First-principles data

Crystal & System & Functional & Remark & Result \\
\hline
Mo(110) surface, no adsorbates or surface termination groups & reaction Cl* + AlMe2* → AlMe2Cl (ligand's removal by a reducing agent's fragment; following AlMe2Cl → AlMe2* + Cl*; the grafted Al is bonded to three Mo of the surface), surface supercell of 1.12 nm² & r²SCAN+rVV10 & - & R(Al-Cl) in the transition-state geometry, new bond 2.39 Å; TS bond length r(Al–Mo), shortest of 3 bonds broken in the reaction 2.72 Å; TS bond length r(Al–Mo), longest of 3 bonds broken in the reaction 4.11 Å; TS bond length r(Cl–Mo), shortest of 3 bonds broken in the reaction 2.52 Å; TS bond length r(Cl–Mo), longest of 3 bonds broken in the reaction 3.45 Å; transition-state interatomic distance of the C–Mo bond broken in the reaction 2.44 Å \\
RuAl(110) with 4.0 Cl per square nanometre adsorbed on its terrace & etch step *AlCl2 + *Cl → AlCl3(g) (the Al is an adatom, and takes Cl from the terrace), cell area 1.00 nm² & r²SCAN+rVV10 & r2SCAN+rVV10's magnetism here may be an artefact & interatomic Al-Cl distance in the activated complex (bond made by the reaction) 2.54 Å; Ru-Cl distance at the transition state, a bond that the reaction breaks, shorter of two 2.48 Å; Ru-Cl interatomic distance at the saddle point, longer of two bonds the reaction breaks 3.01 Å; aluminum-chlorine distance in the transition-state geometry, for the bond that breaks 2.75 Å; lower bound on the magnitude of the transition-state imaginary frequency 116 cm-1 \\
a-Al2O3 with F at an areal density of 7.2 × 10¹⁴ cm⁻² & etch step *AlF2 + HCl(g) → *AlF2-Cl + H (on 1 O) (HCl splitting its H-Cl bond), site with one Al initially bonded to two F (1.65, 1.72 Å) and two O (1.79, 1.82 Å), cell area 1.11 nm² & r²SCAN+rVV10 & one patch of a glass that a learned potential made; one site of one small amorphous model; the surface is metastable, as it has a lower form & Al-Cl distance at the transition state (a bond that the reaction forms) 2.60 Å; chlorine–hydrogen separation in the transition state for the bond that breaks 1.36 Å \\
AlN(0001), with three F for every four top Al atoms & etch step *AlF2 + HCl(g) → *AlF2-Cl + H (on 1 N) (HCl splitting its H-Cl bond), cell area 1.00 nm² & r²SCAN+rVV10 & the polar slab has an unscreened field; the saddle covers only a later part of the step & interatomic Al-Cl distance in the activated complex (bond made by the reaction) 2.23 Å; chlorine-hydrogen distance in the transition-state geometry, for the bond that breaks 1.51 Å; lower bound on the magnitude of the transition-state imaginary frequency 890 cm-1 \\